Simulation summary

wurtzite GaN (P63mc), Fe on Ga's site next to Zn on Ga's site, charge 0, spin 2, about C1 symmetry, nucleus: Ga with 4 N at 1.94 to 1.97 Å, 3.2 Å from the atom with the most spin
functional: PBEsol on HSE06 geometries
remark: the isotropic part lacks core polarization
isotropic ⁶⁹Ga hyperfine coupling a: 23.8 MHz
axial ⁶⁹Ga hyperfine coupling b (A∥ = a + 2b): 2.36 MHz